Simulation summary

a-In–Ga–Zn–O with cation ratio In:Ga:Zn = 2:1:1, O atom (bonded to 3 In; to 4 In without the defect; 2.80 Å from the defect) at an O vacancy (charge +2; the missing O was bonded to 2 In and 1 Ga; nearest metals In at 2.0 Å, In at 2.3 Å, Ga at 2.5 Å, In at 3.1 Å and In at 3.4 Å)
functional: DFT-r2SCAN
remark: such values missed their lab check; a learned potential made the glass; includes a lasting rearrangement of the glass
oxygen-17 quadrupolar coupling C_Q: 3.94 MHz
quadrupolar asymmetry parameter η_Q: 0.58

chlorinated (110) face of rutile-phase TiO₂ carrying 2.6 terminally bound and 2.6 bridge-bonded chlorine atoms per nm², etch step *TiCl2 + HCl(g) → *TiCl2-Cl + H (on 1 O), where Cl is shared with Ti (HCl splitting its H-Cl bond), site with one Ti having initial d(Ti–O) = 1.83, 1.84, 1.96, 2.01 Å and d(Ti–Cl) = 2.47, 2.50 Å, cell area 1.15 nm²
functional: RPBE//r2SCAN+rVV10
remark: not checked against measurements; includes the strain of a crowded layer; sensitive to the slab's thickness
adsorption energy before reaction (negative if bound): 0.17 eV

WPt2 [Immm]
functional: r2SCAN + Boltzmann transport
remark: this method missed its lab check
ρ_ph along the a axis at 673 K: 20.7 uOhm cm
b-axis phonon-limited resistivity at 673 K: 43.6 uOhm cm
electrical resistivity due to phonon scattering at 673 K, current along c: 82.6 uOhm cm
direction-averaged phonon-limited resistivity at 673 K: 36.0 uOhm cm

Ni(Me-amd)2 adsorbed on Al-terminated NiAl(100), Me-amd: N,N'-dimethylacetamidinate
functional: r2SCAN+rVV10//rev-vdW-DF2
remark: the same calculation in rev-vdW-DF2 missed its lab check; some starts fell apart, so it may be short-lived
adsorption energy E_ads (negative = bound): -6.67 eV
formation energy relative to Ni(s), CH₄(g), NH₃(g) and H₂(g): 5.02 eV

amorphous oxide of In and Ga in the atomic ratio 1:5, O atom (bonded to 1 In and 2 Ga; 2.87 Å from the defect) at an O vacancy (charge 0; the missing O was bonded to 3 Ga; nearest metals Ga at 1.5 Å, Ga at 1.6 Å, Ga at 2.3 Å, In at 3.5 Å and Ga at 3.7 Å)
functional: DFT-r2SCAN
remark: such values missed their lab check; a learned potential made the glass
oxygen-17 quadrupolar coupling C_Q: 5.40 MHz
quadrupolar asymmetry parameter η_Q: 0.48

Al-terminated θ-CuAl₂(001)/TiN(001) coincidence interface with Sn on the Al site, 0.72 nm² of interface per solute atom, surface cell ratio 1:4, relative rotation 0°, residual TiN strain 0.3% / 0.3%
functional: RPBE
remark: the same calculation in r2SCAN missed its lab check; an idealized interface, with no sites tried inside the TiN
Δ(2γ_int) per solute atom in the Rice-Wang model, solute on the TiN fracture surface (negative = embrittling): 0.49 eV

bare Ir(111), surface Ir atom (bonded to 9 Ir, and to Al of the adsorbate; level with the adsorbate-free surface's top heavy atom) beside intact adsorbed Al(NMe2)3, coverage 0.98 per nm²
functional: r2SCAN+rVV10
minimum Ir–Ir bond length: 2.68 angstrom
longest Ir–Ir bond length: 2.79 angstrom
d(Ir–Al_ads): 2.50 angstrom

cubic CdTe, Pb-on-Cd substitution (PbCd), total magnetic moment 0 μB for q = +2 and 1 μB for q = +1
functional: DFT-r2SCAN
remark: one charge would lose its carrier to a band; such barriers missed their lab check, and real ones can be far lower
ΔE_b for e⁻ capture (Marcus), initial charge state +2: 1.80 eV
hole capture barrier E_b (classical, CCD, initial charge state q = +1): 0.18 eV
Marcus barrier height for hole trapping at the defect with charge +1: 0.18 eV

antipolar o-Hf₀.₅Zr₀.₅O₂ (Pbca) with 3.12% Be cation substitution compensated by 1.56% vacancies on the O sublattice, ε_xx = ε_yy = 0% referred to the polar phase's (111) plane, this phase's own lowest-energy orientation, one SQS realization, Zr₁₆Hf₁₅BeO₆₃
functional: DFT-r2SCAN
remark: not checked against measurements
calculated energy gap (counting any defect levels): 4.39 eV

zircon-type ZrSiO₄, H-vacancy pair (Hᵢ–V(O)), charge -3, atom: O with 1 Si at 1.58 Å and 1 Zr at 2.00 Å, 4.3 Å from the defect
functional: PBEsol ΔSCF on r2SCAN geometries
remark: such values missed their lab check; less sure, as charge may have moved towards the hole
O 1s BE shift vs. pristine crystal: -1.41 eV

F/Si(100) at a coverage of 16.9 atoms/nm² (starting from the clean p(2×2) buckled-dimer surface), one impact of a neutral 25 eV Ar atom, incidence along the normal, b = 1.43 Å to F at height 0.7 Å above the top and b = 1.53 Å to F at height 0.7 Å above the top, aimed 0.1 Å from the highest Si atom, slab at 0 K, depths referenced to the host's highest atom, positive below, negative above
functional: r2SCAN molecular dynamics
remark: the total energy wasn't well conserved; one trajectory, not a mean
projectile KE after 1.2 fs: 25.03 eV
projectile KE after 7.1 fs: 24.87 eV
projectile KE after 13 fs: 23.28 eV
projectile KE after 20.4 fs: 13.39 eV
projectile KE after 24.6 fs: 4.30 eV
projectile KE after 50.2 fs: 0.63 eV

adsorbed Cu(C₂H₅) → adsorbed Cu(C₂H₄) + adsorbed H on θ-CuAl₂(101) with Al/Cu termination
functional: RPBE//rev-vdW-DF2
remark: this method puts whole depositions too far uphill
ΔE of reaction with adsorbates at infinite separation: 0.33 eV

AlN(0001) with a 3:4 F:top-layer Al ratio, after substitution of 2.0 N nm⁻² by 3 F apiece, reaction N(surface) + 3 HF(g) → 3 F(surface) + NH3(g), surface area of 1.00 nm² per cell
functional: RPA@PBEsol//r2SCAN+rVV10
remark: not checked against measurements; a rebuilt layer, which a real surface needn't reach; the polar slab has an unscreened field
mean energy change of the reaction on going from zero to this coverage: -4.30 eV

amorphous InGaZnO4 with 6.9 OH per nm², band of the symmetric C-H stretch of CH3 bonded to Al (2 modes per cell) at the reacting site before the step O-H* + O-AlMe2* → (O)2AlMe* + CH4 (earlier: AlMe3 monomer binds at O-H and loses Me as CH4), 1.2 nm² cell
functional: r2SCAN+rVV10
remark: one small patch, and a learned potential made the glass; noisy force constants
Cartesian harmonic force constant k coupling the two atoms along their bond: 29.2 eV/Å²

beta-Si₃N₄, interstitial Zn atom (Znᵢ), neutral, defect concentration 1 × 10²⁰ cm⁻³
functional: r2SCAN + T-matrix and Boltzmann transport
remark: this method missed its lab check; this method makes the pure crystal's conductivity far too high; rough, as an atom is too loosely held to be harmonic
mean phonon-defect scattering rate τ⁻¹ at 2 THz from the force-constant perturbation V_K alone: 0.73 ns⁻¹
mean phonon-defect scattering rate τ⁻¹ at 3 THz from the force-constant perturbation V_K alone: 17 ns⁻¹
mean phonon-defect scattering rate τ⁻¹ at 4 THz from the force-constant perturbation V_K alone: 12 ns⁻¹
mean phonon-defect scattering rate τ⁻¹ at 6 THz from the force-constant perturbation V_K alone: 62 ns⁻¹
mean phonon-defect scattering rate τ⁻¹ at 8 THz from the force-constant perturbation V_K alone: 83 ns⁻¹
mean phonon-defect scattering rate τ⁻¹ at 12 THz from the force-constant perturbation V_K alone: 140 ns⁻¹

Ta₂AlC [P6₃/mmc, hexagonal], vacancy-mediated migration of Bi, occupying the Al lattice site, associated with a missing Al atom
functional: optB86b-vdW on r2SCAN geometries
remark: not checked against measurements; may not be converged with the cell's size
vacancy–solute binding energy, positive for attraction: 0.52 eV